Computed values

Within HSE06 on r²SCAN geometries, a Ga atom (neighbours O at 1.75, 1.77 and 1.79 Å; nearest metal Zn at 3.19 Å; 2.48 Å from the defect) at an O vacancy (charge +2; the missing O was bonded to 2 In and 1 Ga; nearest metals In at 2.4 Å, Ga at 2.5 Å, In at 2.6 Å, Ga at 3.2 Å and In at 3.4 Å) in a-InGaZnO4 at a low density of 5.24 g/cm³ (remark: such values missed their lab check; a learned potential made the glass) is found to have a ⁷¹Ga quadrupolar coupling constant C_Q of 64.6 MHz and an asymmetry parameter of the nuclear quadrupole interaction of 0.33. Within CCSD(T)//ωB97X-D3(BJ), the gas-phase dissociative ionization e⁻ + SnH3Et → SnH3⁺ + C2H5 + 2 e⁻ (remark: not checked against measurements) is found to have a thermochemical threshold at 0 K of 10.39 eV. cyclo[C(C(CH2)(CH3))CHCHC(CH2)CHCH] adsorbed on Ru(0001) was studied in RPBE//rev-vdW-DF2 (remark: the same calculation in rev-vdW-DF2 missed its lab check), where its ΔE_form (ref. CH4(g) and H2(g)) equals 10.66 eV. An Al atom (bonded to 2 C and Cl, and to O of the surface) of intact adsorbed AlMe2Cl on Ir(111), with a quarter layer of O in fcc hollows (2×2) (coverage 0.98 per nm²) was studied in r²SCAN ΔSCF on r²SCAN+rVV10 geometries (remark: not checked against measurements; at best metastable, as a reacted form is lower), where its Al 2p3/2 CLS (reference: Al bonded to 2 C and Cl in AlMe2Cl gas, WF of the adsorbate-free surface added) equals -2.17 eV, its initial-state part of the Al 2p3/2 shift (relative to Al bonded to 2 C and Cl in gaseous AlMe2Cl, after adding the adsorbate-free surface's work function) equals -0.12 eV and its final-state (screening) part of the Al 2p3/2 shift (relative to Al bonded to 2 C and Cl in gaseous AlMe2Cl, after adding the adsorbate-free surface's work function) equals -2.05 eV. atomic O adsorbed on α-quartz SiO2(10-10) with 7.6 vicinal silanols per nm² (θ = 0.76 nm⁻²) was studied in r²SCAN+rVV10 (remark: this method missed its lab check; at best metastable, as a reacted form is lower in r2SCAN+rVV10; a bond of the surface opens), where its adsorbate binding energy Eb (more negative = stronger binding) equals -1.20 eV and its E_ads (vs. ½ O2) equals 1.64 eV. a vacancy on an O site in a stack of amorphous ZrO2 with TiN(001) electrodes on both sides (distance to the outermost electrode plane 2.0 Å, interface 1, neighbours: 1 Ti, 3 Zr, sheet density 8.6×10¹³ cm⁻²) was studied in HSE06 (remark: one site in one model), where its number of electrons transferred from the defect to the electrode (Bader) equals 0.94. Within HSE06, the oxygen-oxygen pair (O_C–O_C) in 4H-SiC (4H polytype, charge -1, spin 1/2, on the hexagonal site of C and the hexagonal site of C, about C1 symmetry, nucleus: Si with 3 C at 1.90 to 1.95 Å, 2.98 Å from the atom with the most spin) (remark: the isotropic part lacks core polarization) is found to have a ²⁹Si principal hyperfine coupling constant (smallest in magnitude) of -142 MHz, a ²⁹Si A-tensor principal component of second-largest magnitude of -145 MHz and a ²⁹Si A-tensor eigenvalue of greatest magnitude of -181 MHz. fcc Cu(110) with an ordered (1×1) O monolayer ((1×1) surface cell) was studied in PBEsol + Boltzmann transport (remark: the same calculation in r2SCAN missed its lab check; the layer's order was imposed; the layer has no moiré or disorder to scatter from), where its diffuse scattering fraction 1 - p (0 for specular scattering) equals 0.271, its ⟨Δρ·d⟩ per surface, average over current directions, thick film equals 3.55 μΩ cm nm, its (ρ − ρ_bulk)·d per surface of a thick film, current parallel to [1-10] equals 3.00 μΩ cm nm and its (ρ − ρ_bulk)·d per surface of a thick film, current parallel to [001] equals 4.11 μΩ cm nm. An O atom (bonded to 1 Si at 1.64 Å and 2 Hf at 2.12 to 2.31 Å; 2.6 Å from the defect's centre; 0.2 Å into the amorphous SiO2 from the interface) at interstitial H (charge -1; 0.5 Å into the amorphous SiO2 from the interface) in a stack of amorphous HfO2 on amorphous SiO2 was studied in r²SCAN ΔSCF on HSE06 geometries (remark: atoms' shifts narrowly missed their lab check; one small model of the interface; includes a wider rearrangement of the stack; includes this model's interface dipole), where its O 1s chemical shift from the average binding energy in the bulk-like region of the amorphous HfO2 in the absence of the defect equals 0.73 eV. Within r²SCAN-D4/SMD//B3LYP-D4, NH3-mediated Ti–O bond scission in the TiO2 model cluster Ti(OH)3-OTi(OH)3 in water (microsolvated by 3 extra waters, 1 mol/L etchant, metal binds the entering ligand first) (remark: this method missed its lab check; includes the metal's uptake of water; the metal may hold too few waters; forms with a further bridge, which can be much lower, were left out) is found to have a ΔGRC relative to isolated reactants (T = 25 °C) of -21.8 kJ mol⁻¹, a relative Gibbs energy of TS1 (Ti-N formation, 25 °C, separated reactants taken as zero) of 22.7 kJ mol⁻¹, a ΔG of the first intermediate (bond unbroken, new non-aqua ligand on the metal) vs. separated reactants at 25 °C of 0.5 kJ mol⁻¹, a Gibbs free energy change from the isolated reactants to the second transition state (hydrogen transfer) at 25 °C of 27.9 kJ mol⁻¹, a second-intermediate free energy referenced to the free reactants (bond not yet broken, entering group other than water bonded to the metal, 25 °C) of 20.2 kJ mol⁻¹ and a ΔG‡ for Ti-O bond cleavage via TS3 measured from the separated reactants at 25 °C of 38.4 kJ mol⁻¹. Within optB88-vdW//rev-vdW-DF2, the decomposition of surface-bound MoOI2 to surface-bound MoOI and I on Mo(110) with 10.7 coadsorbed O atoms per nm² (periodic surface cell of 1.12 square nanometres) (remark: this method puts whole depositions too far uphill; the layer rearranges into a higher form than its reference, and a lower one may exist; an adsorbed state may be short-lived; the layer has a lower arrangement that the search missed) is found to have a surface reaction energy ΔE, each adsorbate in its own cell of -0.46 eV. Within PW6B95-D3(BJ)//ωB97X-D3(BJ), the vapor-phase abstraction reaction of SiCl(CH3)3 with hydrogen atoms producing Si(CH3)3 and HCl (remark: the same calculation in ωB97M-V missed its lab check on activation energies) is found to have a 298 K activation enthalpy for the doublet channel measured from the separated-reactant asymptote of 68.5 kJ mol⁻¹. The removal of one surface atom as HfCl4(g) on rearranged form of bare monoclinic HfO2(001), after adsorbing 5.7 HCl per nm² (1.05 nm² cell) was studied in r²SCAN+rVV10 (remark: not checked against measurements; a rebuilt layer, which a real surface needn't reach; an upper bound), where its ΔE_removal at the most favorable site found, with any ligands drawn from the surface equals 4.52 eV. A fluorine dopant on an oxygen site (F_O) in α-Al2O3 (charge 0, spin 1/2, about C2 symmetry, nucleus: Al with 6 O at 1.86 to 1.99 Å, 3.51 Å from the atom with the most spin, mean of 2 alike) was studied in DD-PBE0 on HSE06 geometries (remark: this charge is never the stable one), where its ²⁷Al quadrupolar coupling constant equals 2.09 MHz and its site spin magnetisation (Voronoi-cell integration) equals 0.003 electrons. Within r²SCAN+rVV10, the reaction H* + H* → H2(g) (recombinative desorption) at two bonded surface atoms (Si-H and Si-H) on (110) face of silicon capped with hydrogen atoms (1.25 nm² simulation cell) is found to have a ZPE correction to Ea of -0.11 eV and a zero-point vibrational energy (ZPVE) correction to the reaction energy for forming the separated products of -0.16 eV. A Ga atom (bonded to 4 O; 2.92 Å from the defect) at interstitial H (charge -1; as H on metal; nearest metals In at 1.7 Å, Ga at 2.9 Å, In at 3.0 Å, In at 3.4 Å and In at 3.4 Å) in a-InGaZnO (In:Ga:Zn = 3:1:2) was studied in LAK on r²SCAN geometries (remark: such values missed their lab check; a learned potential made the glass; usually not the lowest form at this charge; the sign means little, as η is near 1), where its ⁷¹Ga quadrupolar coupling constant C_Q equals -9.6 MHz. Within r²SCAN+rVV10, a Cl atom (bonded to Si of the surface) of reacted SiMeCl3 (split into CH3Cl2Si (on Ni and Si) and Cl (on Si)) on clean NiSi(010) (Pnma setting, b the shortest axis) (θ = 0.89 nm⁻²) (remark: the thin slab distorts; the surface is metastable, as it has a lower form; other products may be lower) is found to have a length of the Cl-Si bond to the substrate of 2.11 Å and a height above the topmost non-hydrogen atom of the adsorbate-free surface of 2.0 Å. the reaction Al(N(CH3)2)2(iPr-amd)* → Al(N(CH3)2)2* + iPr-amd* on Al/Ni-terminated NiAl(110) (iPr-amd: N,N'-diisopropylacetamidinate) was studied in harmonic transition-state theory on RPBE//rev-vdW-DF2 (remark: the barrier may be too low, as DFT didn't follow the whole path; the reactant is unbound in this method, so this means little), where its decadic logarithm of the forward rate coefficient in s⁻¹ at 200 °C equals 1.2, its decadic logarithm of the forward rate coefficient in s⁻¹ at 300 °C equals 3.1 and its decadic logarithm of the forward rate coefficient in s⁻¹ at 400 °C equals 4.5. the reaction SiH3CH3* → SiH2CH3* + H* on Si-terminated PtSi(011) (axes b < a < c) was studied in rev-vdW-DF2, where its Si-H bond length in the transition state (breaking bond) equals 1.71 Å, its transition-state imaginary-mode wavenumber with immobile slab atoms, sign dropped equals 226 1/cm, its net Bader charge of the adsorbate at the transition state equals -0.13 e and its ZPE correction to the forward barrier equals -0.04 eV. a layer of OH adsorbed on the (001) face of beta-Mo2N terminated by both molybdenum and nitrogen (periodic surface cell of 1.08 square nanometres) was studied in RPBE//rev-vdW-DF2 (remark: not checked against measurements), where its E_f per adsorbate at 0.9 nm⁻² (average, referenced to H2O(g) and H2(g)) equals -0.53 eV, its E_f per adsorbate at 3.7 nm⁻² (average, referenced to H2O(g) and H2(g)) equals -0.75 eV, its E_f per adsorbate at 5.6 nm⁻² (average, referenced to H2O(g) and H2(g)) equals -0.72 eV, its E_f per adsorbate at 7.4 nm⁻² (average, referenced to H2O(g) and H2(g)) equals -0.69 eV, its E_f per adsorbate at 9.3 nm⁻² (average, referenced to H2O(g) and H2(g)) equals -0.68 eV and its E_f per adsorbate at 11.1 nm⁻² (average, referenced to H2O(g) and H2(g)) equals -0.62 eV. Within HSE06 on r²SCAN geometries, an In atom (neighbours O at 2.13, 2.20, 2.22, 2.33 and 2.34 Å; H at 1.75 Å; nearest metal Zn at 3.03 Å; 1.75 Å from the defect) at interstitial H (charge -1; as H on metal; nearest metals In at 1.8 Å, Ga at 2.6 Å, Zn at 2.7 Å, Zn at 2.7 Å and In at 2.7 Å) in a-InGaZnO (In:Ga:Zn = 2:1:1) (remark: such values missed their lab check, which had only other elements; a learned potential made the glass; usually not the lowest form at this charge; includes a lasting rearrangement of the glass) is found to have a ¹¹⁵In NMR quadrupolar coupling parameter C_Q of -416 MHz and an asymmetry parameter of the nuclear quadrupole interaction of 0.57. Within scalar-relativistic r²SCAN, an isolated neutral Tc–Tl atom pair (lowest-energy electronic solution found, vs. two non-interacting atoms) (remark: not checked against measurements; r2SCAN's free Tc atom has a configuration that isn't the lowest in CCSD(T); lacks spin-orbit coupling, which matters here) is found to have an E_int at R = 1.1 Å of 183.8 eV, an E_int at R = 1.2 Å of 121.2 eV, an E_int at R = 1.3 Å of 80.65 eV, an E_int at R = 1.4 Å of 54.01 eV, an E_int at R = 1.5 Å of 36.05 eV and an E_int at R = 1.6 Å of 23.70 eV. Within r²SCAN+rVV10 with PBEsol's Born charges and ε∞, rutile-phase TiO2 containing 4 In and 4 Ta in place of Ti atoms per 8 formula units (lowest arrangement found, stress-free, space group P-421m, the ideal rutile cell's axes a ≤ b, single domain at 0 K and fixed strain) (remark: this method missed its lab check; undoped rutile TiO2 comes out much too soft) is found to have a directionally averaged static relative permittivity εr of 28.1, a static εr (E ∥ a) of 31.9, a static dielectric constant along b of 31.9 and an εc(0) of 20.5. Within ωB97M-V//ωB97X-D3(BJ), the gas-phase reaction MoO2Cl2 + CH3OH → MoO2(CH3O)Cl + HCl (remark: this method missed its lab check on transition metals' reaction enthalpies) is found to have an enthalpy of reaction at 298 K of 2.0 kJ mol⁻¹, a ΔG of reaction at 100 °C and 1 bar of 4.0 kJ mol⁻¹, a ΔG of reaction at 200 °C and 1 bar of 5.1 kJ mol⁻¹, a ΔG of reaction at 300 °C and 1 bar of 6.1 kJ mol⁻¹ and a ΔG of reaction at 400 °C and 1 bar of 7.2 kJ mol⁻¹.